HSE06 predicts that a neutral Mg vacancy in MgAg2Ga5 in Pbam (32-atom cell) has a density of states N(E) averaged over approximately EF ± 0.4 eV of 0.303 states/eV per atom.
MS-B86bl predicts that SrMgPt2Zn in I-4m2 has a density of states N(E) averaged over approximately EF ± 0.4 eV of 0.346 states/eV per atom.
optPBE-vdW gives V substituting for Ta (next to 12 Co) in Ta3RhCo8 in P2/m (1 in 6) a density of states N(E) averaged over approximately EF ± 0.4 eV of 1.010 states/eV per atom.
HSE06 predicts that WTlOBr4 in C2/m has a density of states N(E) averaged over approximately EF ± 0.4 eV of 0.397 states/eV per atom.
LDA gives Ta2WCN2 in P1 a density of states N(E) averaged over approximately EF ± 0.4 eV of 0.161 states/eV per atom.
PBEsol gives FeB-type MnB in Pnma a density of states N(E) averaged over approximately EF ± 0.4 eV of 0.599 states/eV per atom, a degree of spin polarisation around EF of 27.22 % and a largest single-site spin moment (m_max) of 1.836 μB.
BLYP predicts that V_Zn[0] (site 2 of 3) in intermetallic La2CuZn4Al3 in P-4m2 (periodic cell with 30 atoms) has a density of states N(E) averaged over approximately EF ± 0.4 eV of 0.567 states/eV per atom.
HSEsol gives Zr substituting for Hf (7-fold site) in Hf5AgSn3 in P63/mcm (1 in 20) a density of states N(E) averaged over approximately EF ± 0.4 eV of 0.542 states/eV per atom.
r²SCAN gives a neutral Au interstitial in Ni6AuAg3In2 in P3m1 (36-atom cell) a density of states N(E) averaged over approximately EF ± 0.4 eV of 0.935 states/eV per atom.
HSE06 predicts that TaAu4 in I4/m has a density of states N(E) averaged over approximately EF ± 0.4 eV of 0.488 states/eV per atom.
MN15-L gives a neutral Ti vacancy (11-fold site) in Ti6ZnTe2 in P-62m (27-atom cell) a density of states N(E) averaged over approximately EF ± 0.4 eV of 0.686 states/eV per atom.
r²SCAN gives intermetallic Sc3HfAl8 in R3m a density of states N(E) averaged over approximately EF ± 0.4 eV of 0.456 states/eV per atom.
LDA predicts that a neutral Cu-on-Ir antisite in Ba2IrCu in R3m (28-atom cell) has a density of states N(E) averaged over approximately EF ± 0.4 eV of 0.716 states/eV per atom.
PBEsol predicts that Ga_Ge in WMoGeSi3 in Cmcm (16.7% Ga substitution) has a density of states N(E) averaged over approximately EF ± 0.4 eV of 0.196 states/eV per atom.
PBEsol predicts that intermetallic Ti5WZn2 in I4/mmm has a density of states N(E) averaged over approximately EF ± 0.4 eV of 1.287 states/eV per atom.
PBEsol gives a neutral N interstitial in TiPt6Ga in P4/mmm (32-atom cell) a density of states N(E) averaged over approximately EF ± 0.4 eV of 0.503 states/eV per atom.